Simulation summary

PBEsol gives tetragonal MnFeNi [I4mm] (remark: not the ground state) a density of states within about 0.2 eV of the Fermi level of 1.442 states/eV per atom, a mean Fermi velocity of 2.213 10⁵ m/s, a spin polarisation near the Fermi level of 45.21 % and a largest spin moment on one atom of 2.239 μB.